Computed values

Crystal  Symmetry  Case  Theory  Remark  E_f [eV per atom]
PbSbAsO6  P312, trigonal  -  MS2  doubtful: it includes the strain energy of another functional's geometry  -1.36
ZrHf6N7  C2/m, monoclinic  -  DFT-PBE  -  -1.76
Sc3Ga2N5  C2/m  -  PW91  doubtful: it includes the strain energy of another functional's geometry  -1.36
Sc2TaNbN4  P-6m2  -  AM05  doubtful: it includes the strain energy of another functional's geometry  -1.96
SnZr2Ba3O9  Cmmm, orthorhombic  -  DFT (LDA)  doubtful: it includes the strain energy of another functional's geometry  -3.33
Pb4SnSe5  I4/mmm  -  DFT (LDA)  doubtful: it includes the strain energy of another functional's geometry  -0.48
Y2TeO6  R-3, rhombohedral  -  DFT-PBE  doubtful: it includes the strain energy of another functional's geometry  -2.27
W3S4Se2  Cm  -  PET-OMAD-S+D3(BJ) (machine-learned potential)  -  -0.87
In5B2AlP8  Pm, monoclinic  -  DFT-PBEsol  -  -0.06
AuK2Sb  Cmcm, orthorhombic  -  SCAN  doubtful: it includes the strain energy of another functional's geometry  -0.63
PbSnO2  Pmm2  sheet, 1 layer  MACE-MPA-0 (machine-learned potential)  doubtful: it includes the strain energy of another functional's geometry  -1.32
Janus SnSSe  P3m1  -  r2SCAN+rVV10  doubtful: it includes the strain energy of another functional's geometry  -0.51